First-principles data

PBE0-D3(BJ) run on gaseous CoCp(CO)(CNMe), CNMe: methyl isocyanide finished: shortest Co-C distance (centre to ligand) = 1.712 Å, longest Co-C distance (centre to ligand) = 2.100 Å, intrinsic atomic orbital charge on the central Co = 0.64 e, Bader charge on the central Co = 0.60 e
ωB97X-D3(BJ) run on gaseous Co(C2Me2)(CO)(NO), name: (2-butyne)(carbonyl)(nitrosyl)cobalt finished: shortest Co-C distance (center to ligand) = 1.818 Å, longest Co-C distance (center to ligand) = 1.955 Å, Co-N distance = 1.685 Å, C-Co-C2Me2 angle = 112 degrees, C-Co-N angle = 115 degrees, C2Me2-Co-N angle = 132 degrees
PBE0-D3(BJ) run on gaseous CoCp(C2H4)(CO) finished: shortest Co-C distance (centre to ligand) = 1.720 Å, longest Co-C distance (centre to ligand) = 2.091 Å, intrinsic atomic orbital charge on the central Co = 0.77 e, Bader charge on the central Co = 0.64 e
PBE0-D3(BJ) run on gaseous Co(CO)2(NO)(CNMe), CNMe: methyl isocyanide finished: shortest Co-C distance (centre to ligand) = 1.794 Å, longest Co-C distance (centre to ligand) = 1.855 Å, Co-N distance (centre to ligand) = 1.655 Å, intrinsic atomic orbital charge on the central Co = 0.72 e, Bader charge on the central Co = 0.72 e
PBE0-D3(BJ) run on gaseous CoCp2 (remark: a ground state's spin is unsure) finished: shortest Co-C distance (centre to ligand) = 2.073 Å, longest Co-C distance (centre to ligand) = 2.133 Å, intrinsic atomic orbital charge on the central Co = 0.94 e, Bader charge on the central Co = 0.75 e
ωB97X-D3(BJ) run on gaseous Co(allyl)(CO)⁻, doublet, anion of: (allyl)(carbonyl)cobalt finished: shortest Co-C distance (center to ligand) = 1.704 Å, longest Co-C distance (center to ligand) = 2.164 Å, C-Co-allyl angle = 166 degrees